Simulation summary

Crystal	System	Method	Remark	¹⁷O C_Q [MHz]
low-density a-InGaZnO₄ model with ρ = 5.24 g·cm⁻³	O atom (bonded to 2 Ga and 1 Zn; 3.74 Å from the defect) at an O vacancy holding one H (charge -1; as H on metal; the missing O was bonded to 2 In and 2 Zn; nearest metals In at 1.5 Å, In at 2.1 Å, Zn at 2.5 Å, Zn at 2.6 Å and Ga at 3.9 Å)	LAK on r2SCAN geometries	such values missed their lab check; a learned potential made the glass; metals trap two of the electrons, and in HSE06 such forms are almost never as stable as charge +1	3.60